Within HSE06 on r²SCAN geometries, Li_i at the 30° B-core Shockley partial in BAs (F-43m) (Burgers vector 1/6⟨112⟩, line along ⟨110⟩, glide plane (111), core structure: glide set, with its core atoms paired along the line, one defect per 13.5 Å of line) (remark: not checked against measurements) is found to have a lowest-formation-energy charge state in the dislocation core, E_F at midgap of 1 e and a lowest-formation-energy charge state in the bulk crystal, E_F at midgap of 1 e.
Si-site S impurity at the 30-degree Shockley partial dislocation in Si (Fd-3m) (Burgers vector 1/6⟨112⟩, line along ⟨110⟩, glide plane (111), core structure: glide set, with its core atoms paired along the line, one defect per 15.4 Å of line) was studied in HSE06 on r²SCAN geometries (remark: not checked against measurements), where its lowest-formation-energy charge state in the dislocation core, E_F at midgap equals 0.00 e, its lowest-formation-energy charge state in the bulk crystal, E_F at midgap equals 1 e, its (+2/+1) transition level above the bulk valence band maximum for the defect in bulk material equals 0.55 eV and its (+1/0) transition level above the bulk valence band maximum for the defect in bulk material equals 0.92 eV.
an extra Mn atom in amorphous Si3N4 (Fermi level at mid-gap) was studied in r²SCAN+rVV10 on r²SCAN geometries (remark: not checked against measurements; a learned potential made the glass; no lower charge was tried; the guest binds to a flaw of the glass in some cells), where its ground-state charge state equals 0.00 e.
Ti on Ga's site at the As core of the Lomer edge dislocation in GaAs (F-43m) (Burgers vector 1/2⟨110⟩, line along ⟨110⟩, glide plane (001), core structure: 5/7 ring, one defect per 16.0 Å of line) was studied in HSE06 on r²SCAN geometries (remark: not checked against measurements; the crystal between the cell's cores is strongly sheared), where its ground-state charge of the core-segregated defect, Fermi level 47% of the gap above the valence band edge equals -1 e, its ground-state charge of the defect in bulk material away from the dislocation, Fermi level 47% of the gap above the valence band edge equals 0.00 e, its (+1/0) transition level above the bulk valence band maximum for the defect in bulk material equals 0.29 eV and its (0/-1) transition level above the bulk valence band maximum for the defect in bulk material equals 1.17 eV.
Interstitial Li at the C core of the 90° Shockley partial in SiC (F-43m) (Burgers vector 1/6⟨112⟩, line along ⟨110⟩, glide plane (111), core structure: glide set, with the double-period reconstruction, one defect per 12.3 Å of line) was studied in HSE06 on r²SCAN geometries (remark: not checked against measurements), where its lowest-formation-energy charge state in the dislocation core, E_F at midgap equals 1 e and its lowest-formation-energy charge state in the bulk crystal, E_F at midgap equals 1 e.
interstitially incorporated Ca in amorphous Ga2O3 (Fermi level at the middle of the band gap) was studied in r²SCAN (remark: not checked against measurements; a learned potential made the glass), where its ground-state charge state equals 2 e.
interstitially incorporated Ba in amorphous La2O3 (Fermi level at the middle of the band gap) was studied in r²SCAN+rVV10 on r²SCAN geometries (remark: not checked against measurements; a learned potential made the glass), where its ground-state charge state equals 2 e.
Ge-site Ni impurity at the 90-degree Shockley partial dislocation in Ge (Fd-3m) (Burgers vector 1/6⟨112⟩, line along ⟨110⟩, glide plane (111), core structure: glide set, with the single-period reconstruction, one defect per 16.1 Å of line) was studied in HSE06 on r²SCAN geometries (remark: not checked against measurements; an electronic state is unsure), where its lowest-formation-energy charge state in the dislocation core, E_F at midgap equals -1 e, its lowest-formation-energy charge state in the bulk crystal, E_F at midgap equals -1 e, its (0/-1) transition level above the bulk valence band maximum for the defect at the dislocation core equals 0.18 eV, its (0/-1) transition level above the bulk valence band maximum for the defect in bulk material equals 0.10 eV and its (-1/-2) transition level above the bulk valence band maximum for the defect in bulk material equals 0.40 eV.
Within HSE06 on r²SCAN geometries, Zn_Al at the Al core of the 30° Shockley partial dislocation in AlAs (F-43m) (Burgers vector 1/6⟨112⟩, line along ⟨110⟩, glide plane (111), core structure: glide set, with its core atoms paired along the line, one defect per 16.1 Å of line) (remark: not checked against measurements) is found to have a lowest-formation-energy charge state in the dislocation core, E_F at midgap of 1 e, a lowest-formation-energy charge state in the bulk crystal, E_F at midgap of -1 e and a (0/-1) transition level above the bulk valence band maximum for the defect in bulk material of 0.12 eV.
Within r²SCAN+rVV10 on r²SCAN geometries, interstitially incorporated Mo in amorphous TeO2 (Fermi level at the middle of the band gap) (remark: not checked against measurements; a learned potential made the glass; no lower charge was tried) is found to have a ground-state charge state of 0.00 e.
Al on Zn's site at the threading mixed (a+c) dislocation in ZnO (P63mc) (Burgers vector 1/3⟨11-23⟩, line along [0001], glide plane (1-100), lowest core structure found, one defect per 10.4 Å of line) was studied in HSE06 on r²SCAN geometries (remark: not checked against measurements), where its lowest-formation-energy charge state in the dislocation core, E_F at midgap equals 1 e and its lowest-formation-energy charge state in the bulk crystal, E_F at midgap equals 1 e.